We ran PBEsol+D3 on AlInBP3 (Cm, No. 8) (uniaxial [010] strain of +1.2%) and found that its V/N is 18.5 Å3/atom.

We ran rev-vdW-DF2 on Al3IrCa (I4mm, No. 107) (remark: doubtful: it includes the strain energy of another functional's geometry) and found that its formation enthalpy is -0.53 eV atom⁻¹.